Simulation summary

Formula	Space group	Theory	Result
tetragonal ScAuGa2	P4/mmm, tetragonal	r2SCAN	Fermi-level DOS projected onto Sc 3d orbitals (per eV per Sc atom) 0.66; Fermi-level DOS projected onto Au 5d orbitals (per eV per Au atom) 0.13; Fermi-level DOS projected onto Ga 4s orbitals (per eV per Ga atom) 0.043; Fermi-level DOS projected onto Ga 4p orbitals (per eV per Ga atom) 0.24
tetragonal AgAu14Sn	P4/mmm, tetragonal	r2SCAN	ΔE_f -0.01 eV atom⁻¹
orthorhombic RbCu3Sc2S5	Cmcm, orthorhombic	HSE06	computed lowest direct bandgap 2.11 eV; computed band gap with SOC 2.11 eV
monoclinic NaGaSeS	Cc, monoclinic	r2SCAN+rVV10	Bader partial charge averaged over Na sites 0.86 e; Bader partial charge averaged over Ga sites 1.22 e; Bader partial charge averaged over Se sites -0.99 e; Bader partial charge averaged over S sites -1.09 e